Simulation summary

PET-MAD-S 1.6+D3(BJ) (machine-learned potential) run on rhombohedral As1 Ga5 P4 (R3m) finished: elastic stiffness constant C44 = 42.82 GPa
PBE+U run on orthorhombic K1 Mn4 Na1 O8 (Pmmn) finished: ΔH_f = -1.98 eV/atom